DFT results

CaLa₂GeO₆ (R-3) by r2SCAN+rVV10 -> ΔHf -3.18 eV per atom
Ba₃Ga(BO₃)₃ (R-3) by r2SCAN -> ΔHf -2.85 eV per atom
Ti₃CBi (Cmcm) by r2SCAN -> ΔHf -0.59 eV per atom
lithium beryllium silicate (C222₁) by diffusion Monte Carlo on cohesion (with LDA's fixed nodes, against r2SCAN) -> ΔE_coh (DMC − DFT) -0.02 eV per atom
C15 ThRu₂(111) slab by r2SCAN -> specific surface energy 1.83 J/m^2
MnCoAs (Pnma) by r2SCAN -> modulus of elasticity in shear 66 GPa, E-modulus 160 GPa
rutile SnO2 (P42/mnm) by HSE06, with r2SCAN's spin-orbit correction -> calculated bandgap of the PV cell absorber 2.85 eV [lab value: band gap = 3.6 eV (n-type)]
potassium hexachlorotungstate(IV) (I4/mmm) by r2SCAN -> crystallographic density Dx 3.25 g/cm3, decomposition energy (negative if stable) -23 meV atom⁻¹, cohesive energy of the solid 3.57 eV per atom
Rb₂Mg₂S₃ (C2/m) by HSE06 -> calculated band gap Eg 3.33 eV
BeSiAsP (Cc) by AFQMC on cohesion (against r2SCAN+rVV10) -> ΔE_coh (AFQMC − DFT) -0.13 eV per atom
CrAl₃ (I4/mmm) by r2SCAN -> ΔHf -0.20 eV per atom [lab value: CrAl3 (phase not stated): formation enthalpy = -12 kcal/mol (298 K)]
FePt₅(010) slab (Cmmm) by r2SCAN+rVV10 -> work function Φ 5.44 eV